Within r2SCAN-D4/SMD//B3LYP-D4 with no outer waters, the aqueous conversion of [Ca(NO3)(OH)(H2O)5] (distorted pentagonal bipyramidal, singlet, ligand bound by 1 O) to [Ca(NO3)(OH)(H2O)6] (dodecahedral, singlet, ligand bound by 1 O) (balanced by liquid water; ligand, in any protonation state: nitrate) (remark: not checked against measurements) is found to have a standard Gibbs energy change at 25 °C of 12.0 kJ/mol.